Calculated properties

According to r2SCAN, rhombohedral Sn1 Te5 Zn4 (No. 166) has a ΔE$_f$ of -0.25 eV atom⁻¹.
At the r2SCAN level, Cs2NiIClBr2 (Pm) shows a ΔE$_f$ of -1.44 eV atom⁻¹.
According to HSE06, tetragonal Cs1 In1 Se1 (No. 129) has a computed band gap of 1.04 eV.
According to LAK, MgLaNi2Sn2 (P-3m1) (remark: doubtful: it includes the strain energy of another functional's geometry) has a ΔE$_f$ of -0.39 eV atom⁻¹.
According to PBEsol, Ba2PbTiO6 (Fm-3m) (+1% biaxial strain in the (001) plane) (remark: without LO-TO splitting) has a highest optical phonon frequency at Γ of 718 1/cm.
At the PET-MAD-S 1.6+D3(BJ) (machine-learned potential) level, CuInBr4 (C2/m) (-1.2% biaxial strain in the (100) plane) shows a strain energy per atom of 1.801 meV per atom and a mean in-plane stress (negative in compression) of -0.921 GPa.
According to HSE06, monoclinic Cr1 Rh2 Se4 (No. 12) (++− spin pattern) has a computed band gap of 0.00 eV.
At the HSE06 level, orthorhombic Al3 As2 B4 P5 (No. 44) (+1.5% biaxial strain parallel to (010), zero out-of-plane strain) shows a computed band gap of 0.81 eV.